Computed values

| compound | symmetry | theory | remark | formation energy from the elements [eV atom⁻¹] |
|---|---|---|---|---|
| Mn2FePt3 | Cmmm | PBE | doubtful: it includes the strain energy of another functional's geometry | -0.18 |
| NbInPb2O6 | P4/mmm, No. 123 | PBEsol | doubtful: it includes the strain energy of another functional's geometry | -1.76 |
| Ni2FeAs2O9 | P1, No. 1 | PBE+U | - | -1.43 |
| NiV3O6F2 | Amm2 | PBE+U | - | -2.40 |
| Mg2AsF | R3m, No. 160 | LDA | - | -1.39 |
| ZnBeSeTe | R3m, No. 160 | PET-OMat-S (machine-learned potential) | - | -0.48 |
| NbWTaP3 | P3m1, No. 156 | r2SCAN | doubtful: it includes the strain energy of another functional's geometry | -0.81 |
| ZnTe5 | Pmna, No. 53 | PBEsol | - | 0.12 |
| AlTaAs | C2, No. 5 | PBE | doubtful: it includes the strain energy of another functional's geometry | -0.25 |
| FeRuBi2O6 | R3, No. 146 | r2SCAN | doubtful: it includes the strain energy of another functional's geometry | -1.27 |
| TaCrC2 | P4/mmm, No. 123 | PET-OMat-S (machine-learned potential) | - | -0.18 |
| In2YN3 | Immm, No. 71 | PBEsol | doubtful: it includes the strain energy of another functional's geometry | -0.53 |